InLaSr2 in Fm-3m was studied in PET-OMat-S (machine-learned potential), where its lowest zone-center optical phonon frequency (negative if imaginary) equals 38.47 1/cm. A sheet of Sn2PtS4Se2 (-0.8% biaxial strain in its plane) was studied in GGA-PBE, where its lowest zone-center optical phonon frequency (negative if imaginary) equals 53.29 1/cm. Within GGA-PBE, ordered RuGe0.25Si0.75 in R3 is found to have a lowest zone-center optical phonon frequency (negative if imaginary) of 145.4 1/cm. Within MACE-MPA-0+D3(BJ) (machine-learned potential), Zn2CaP2 in P-3m1 (+3% biaxial strain parallel to (10-10), zero out-of-plane strain) is found to have a lowest zone-center optical phonon frequency (negative if imaginary) of 84.86 1/cm. Within MACE-MPA-0 (machine-learned potential), ZnMgPbN2 in P2/c is found to have a lowest zone-center optical phonon frequency (negative if imaginary) of -129.8 1/cm. HfCu3 in P63/mmc was studied in PET-OMat-S (machine-learned potential), where its lowest zone-center optical phonon frequency (negative if imaginary) equals -52.92 1/cm. zirconium silicate in Cmmm was studied in PET-MAD-S 1.6 (machine-learned potential), where its lowest zone-center optical phonon frequency (negative if imaginary) equals 146.4 1/cm. Within GGA-PBE, half-Heusler PdScSb in F-43m ((110) plane strained biaxially by +0.75%) is found to have a lowest zone-center optical phonon frequency (negative if imaginary) of 162.0 1/cm. antiperovskite InY3C ((110) plane strained biaxially by +1.2%) was studied in GGA-PBEsol, where its lowest zone-center optical phonon frequency (negative if imaginary) equals 92.41 1/cm. Within GGA-PBE, NiCoW2 in Pmmm is found to have a lowest zone-center optical phonon frequency (negative if imaginary) of 81.48 1/cm. Within GGA-PBE, AlN in F-43m (-2% biaxial strain in the (111) plane) is found to have a lowest zone-center optical phonon frequency (negative if imaginary) of 656.1 1/cm, an average ε∞ of 4.579, a directionally averaged long-wavelength refractive index of 2.140 and a refractive index difference ne − no of 0.021. Experimentally, unstrained AlN (wurtzite, P63mc) has a refractive index of 2.15 (300 K, infrared). Experimentally, unstrained AlN (zinc blende, F-43m) has an electronic permittivity of 4.2. rutile tin dioxide in P4_2/mnm ((001) plane strained biaxially by -1%) was studied in GGA-PBEsol, where its lowest zone-center optical phonon frequency (negative if imaginary) equals 93.20 1/cm. antiperovskite AlSc3C was studied in PET-MAD-S 1.6 (machine-learned potential), where its lowest zone-center optical phonon frequency (negative if imaginary) equals 202.6 1/cm. Within PET-OMAD-S (machine-learned potential), ordered In0.5Ga0.5P0.5As0.5 in P3m1 (under 1 GPa) is found to have a lowest zone-center optical phonon frequency (negative if imaginary) of 48.47 1/cm. K2TiAs2 in Ibam was studied in PET-OMAD-S (machine-learned potential), where its lowest zone-center optical phonon frequency (negative if imaginary) equals 59.26 1/cm. Within GGA-PBE, GaAlO3 in R32 is found to have a lowest zone-center optical phonon frequency (negative if imaginary) of 178.8 1/cm. ordered Cd0.8Hg0.2Se in P6_3mc was studied in Stillinger-Weber (force field), where its lowest zone-center optical phonon frequency (negative if imaginary) equals 18.75 1/cm. Si2GeSn in R3m (+2.4% uniaxial strain along [1-100]) was studied in GFN1-xTB (tight binding), where its lowest zone-center optical phonon frequency (negative if imaginary) equals 41.47 1/cm. ScLaGe in I4/mmm was studied in PET-OMAD-S (machine-learned potential), where its lowest zone-center optical phonon frequency (negative if imaginary) equals 75.13 1/cm. Within SevenNet-l3i5 (machine-learned potential), CsBrF in I4/mmm is found to have a lowest zone-center optical phonon frequency (negative if imaginary) of 36.91 1/cm. ordered Mg0.25Zn0.75S0.75Te0.25 in P3m1 (uniaxially strained by +3% along [11-20]) was studied in MACE-MPA-0 (machine-learned potential), where its lowest zone-center optical phonon frequency (negative if imaginary) equals 39.54 1/cm. ordered HfSn0.5Si0.5O4 in I-4m2 ((100) plane strained biaxially by +3%) was studied in r²SCAN, where its lowest zone-center optical phonon frequency (negative if imaginary) equals -39.95 1/cm, its average ε∞ equals 4.039 and its directionally averaged long-wavelength refractive index equals 2.010. VSn2ScO6 in P4/mmm was studied in PET-OMat-S (machine-learned potential), where its lowest zone-center optical phonon frequency (negative if imaginary) equals -400.8 1/cm. Within PET-MAD-S 1.6 (machine-learned potential), Zn2AgMg in Fm-3m is found to have a lowest zone-center optical phonon frequency (negative if imaginary) of 117.0 1/cm.